First-principles data

formula; space group; method; result
C2H9Ag2N2S3Sb; Pc; r²SCAN+rVV10 shifted to the HSE06 gap; "nb(589 nm) 2.33; principal index of refraction at λ = 589 nm with vibration direction 15° from c 2.39; real part of the refractive index at 589 nm with the electric field 45° off the a axis 2.45"
SrAl12; I4/mmm; DFT (r2SCAN); "aluminum 3p occupation number per atom 2.1; aluminum 3p band centre (filled states only, Fermi level at zero) -4.12 eV"
In3OCl7; P3m1; r²SCAN+rVV10; "shortest In–O distance 2.10 Å; shortest In–Cl distance 2.53 Å"
double perovskite Sr2YMoO6; -; r²SCAN+U shifted to the HSE06 gap; "calculated E_onset − Eg 0.58 eV; direct absorption edge (α = 10 μm⁻¹) 1.92 eV; coefficient of direct absorption for 589 nm light 10 per μm; ideal solar cell efficiency for a 0.5 μm thick absorber with direct absorption only 11.0 %"
Cs2AgAu; Amm2; DFT (r2SCAN); "shortest Ag–Au distance 2.85 Å; shortest Cs–Ag distance 3.59 Å; shortest Cs–Au distance 3.63 Å"
TiVSb; Pmmn; DFT (r2SCAN); "Bader partial charge averaged over Ti sites 1.12 e; Bader partial charge averaged over V sites 0.45 e; Bader partial charge averaged over Sb sites -1.57 e"
MnPdGe; P-62m; DFT (r2SCAN); "R at λ = 450 nm 48 %; R at λ = 550 nm 50 %; R at λ = 633 nm 54 %; R at λ = 650 nm 55 %"
Sc2SiTe; R-3m; DFT (r2SCAN); "shortest Sc–Si distance 2.72 Å; shortest Sc–Te distance 2.99 Å"
Tm4Rh7Ge6; Im-3m; DFT (r2SCAN); "Tm 5d partial density of states at the Fermi level per eV per Tm atom 0.50; Rh 4d partial density of states at the Fermi level per eV per Rh atom 0.45; Ge 4s partial density of states at the Fermi level per eV per Ge atom 0.030; Ge 4p partial density of states at the Fermi level per eV per Ge atom 0.30"
Fe12SiB5; Immm; DFT (r2SCAN); magnetic moment per atom 1.51 Bohr magnetons per atom
Hf4TaC5; I4/m; DFT (r2SCAN); "modulus of rigidity (G) 212 GPa; elastic modulus (E) 502 GPa; Poisson's coefficient ν 0.19; ρ_calc 13 g cm⁻³; bulk modulus of elasticity 265 GPa; universal elastic anisotropy index 0.01"
Sr2AuN; Cmcm; DFT (r2SCAN); N(EF) 0.082 per eV per atom